r²SCAN-D4//ωB97X-D3(BJ) predicts that the gas-phase ion-pair formation e⁻ + Rh(EtCp)(CO)2 → Rh(EtCp)(CO)⁻ + CO⁺ + e⁻ (remark: not checked against measurements) has a thermochemical threshold E<sub>th</sub>(0 K) of 14.82 eV.
r2SCAN gives an In atom (bonded to 5 O; 3.92 Å from the defect) at an O vacancy holding one H (charge +1; as H on metal; the missing O was bonded to 1 Ga and 3 Zn; nearest metals Ga at 1.9 Å, Zn at 2.1 Å, Zn at 2.7 Å, Zn at 3.3 Å and Zn at 3.4 Å) in underdense amorphous InGaZnO<sub>4</sub> of density 5.53 g/cm³ (remark: such values missed their lab check, which had only other elements; a learned potential made the glass) a nuclear quadrupole interaction constant C_Q(¹¹⁵In) of 320 MHz and a quadrupolar asymmetry parameter η<sub>Q</sub> of 0.50.
transition-state theory on PBEsol with r²SCAN+rVV10's prefactor predicts that a single W adatom at a close-packed step of Mo(110) (remark: the same calculation in r2SCAN+rVV10 missed its lab check on barriers) has a downhill hop rate across the step edge, per path, 25 °C of 8.2e-20 s⁻¹, a downhill hop rate across the step edge, per path, 100 °C of 1.7e-13 s⁻¹, a downhill hop rate across the step edge, per path, 250 °C of 2.6e-06 s⁻¹ and a downhill hop rate across the step edge, per path, 400 °C of 0.025 s⁻¹.
HISS predicts that regular silicon-oxygen bond near the interface of amorphous La<sub>2</sub>O<sub>3</sub> on amorphous SiO<sub>2</sub> (2.7 Å into the amorphous SiO2 from interface 1, total charge 0, reaction: Si-O + H2 → Si-H + H-O) (remark: one path at one site in one model; may include a change elsewhere in the stack; not checked against measurements) has an initial-state energy, E<sub>IS</sub>, with the lone neutral site and H<sub>2</sub> in the gas phase as the energy zero of 0.51 eV, an E<sub>TS</sub> relative to neutral site + H<sub>2</sub>(g) of 2.50 eV and a relative energy of the final state (zero: separated neutral site and H<sub>2</sub> gas molecule) of 0.51 eV.
r²SCAN with semicore states gives an O atom (bonded to 2 In and 2 Ga at 1.85 to 2.35 Å) in amorphous In-Ga-O with In:Ga = 1:1 (melt-quench model no. 2, without defects) (remark: such values missed their lab check; a learned potential made the glass) a ¹⁷O quadrupolar coupling constant C_Q of -2.04 MHz.
transition-state theory on rev-vdW-DF2//r²SCAN+rVV10 gives the reaction [C2H5O]* + Hf(NMe2)4 → NMe2* + [C2H5O]Hf(NMe2)3 (Hf(NMe2)4 = tetrakis(dimethylamido)hafnium) at a full inhibitor layer of ethanol (bound by EtOH → C2H5O* + ½ H2; 6.7 per nm²), less one molecule per cell, on bare TiN(100) (1.78 nm² cell, gas at 10 Pa) (remark: not checked against measurements; other bonds change too; with estimated vibrations) a log10 of the reverse rate constant in s⁻¹ at 250 °C of -8.8.
r2SCAN predicts that a freestanding nanowire (growth direction [111], diameter 1.68 nm) of Al<sub>3</sub>Sc (space group Pm-3m, #221) (92 atoms per unit cell, composition Al<sub>69</sub>Sc<sub>23</sub>, T = 300 K, transport along the wire axis) (remark: not checked against measurements; the k-mesh may miscount a channel) has a ballistic conductance of 5.84 G₀, a ballistic Landauer conductance per cross-sectional area G/A of 0.204 ×10¹⁵ S/m², a ballistic conductance per unit area relative to bulk of 0.374 and a relative conductivity σ/σ<sub>bulk</sub> (constant-τ approximation, same τ for both) of 0.0784.
r²SCAN+rVV10//rev-vdW-DF2 predicts that adsorbed SiBr<sub>2</sub>N(CH<sub>3</sub>)<sub>2</sub> on Si-terminated C54-TiSi<sub>2</sub>(111) (remark: the same calculation in rev-vdW-DF2 missed its lab check) has a ΔE<sub>form</sub> against gas-phase CH<sub>4</sub>, NH<sub>3</sub>, SiH<sub>4</sub>, HBr and H<sub>2</sub> of -1.41 eV.